Calculations on Na2MnGeS4 in I-4 with r2SCAN yield a bulk modulus of 32 GPa.